Simulation summary

DFT (LDA) predicts that polar orthorhombic Hf0.5Zr0.5O2 (space group 29) with a cation-site Ti fraction of 6.25% (no applied stress, random alloy modelled by one Hf15Zr15Ti2O64 SQS, single-domain, axis convention: 1 the longest axis, 3 parallel to P on the fluorite-referenced branch) (remark: not checked against measurements) has an elastic constant C44 of 89 GPa, an elastic constant C55 of 93 GPa and an elastic constant C66 of 135 GPa.